Crystal & Symmetry & Case & Theory & Remark & Substitution energy E_sub [eV] \\
\hline
trigonal In₃GaN₄ & P3m1 & Si incorporated on the N sublattice (site 2 of 4), sublattice concentration 1/16 & DFT-LDA & doubtful: it includes the strain energy of another functional's geometry & 3.77 \\
monoclinic In₅AlP₄As₂ & Pm & Se incorporated on the P sublattice (site 3 of 4), sublattice concentration 1/16 & SG4 & doubtful: it includes the strain energy of another functional's geometry & -0.02 \\
L12 TiIr₃ & Pm3̄m & Mo incorporated on the Ti sublattice, sublattice concentration 1/8 & r²SCAN+SOC & - & 1.37 \\
trigonal Ta₂WMoC₄ & P3m1 & Hf incorporated on the Ta sublattice (site 1 of 2), sublattice concentration 1/8 & optB88-vdW & doubtful: it includes the strain energy of another functional's geometry & 0.38 \\
tetragonal GeSe₂ & I4̄2d & Mg incorporated on the Ge sublattice, sublattice concentration 1/16 & DFT (PBEsol) & - & 0.30 \\
trigonal In₆PAs₄Sb & P3m1 & Mg incorporated on the In sublattice (site 4 of 6), sublattice concentration 1/18 & DFT (r2SCAN) & - & -0.11 \\
tetragonal CaLa₂Se₄ & I4̄2d & Cl incorporated on the Se sublattice, sublattice concentration 1/16 & OFR2 & doubtful: it includes the strain energy of another functional's geometry & 0.32 \\
cubic MgTe & F4̄3m & P incorporated on the Te sublattice, sublattice concentration 1/16 & BLYP & doubtful: it includes the strain energy of another functional's geometry & 1.97 \\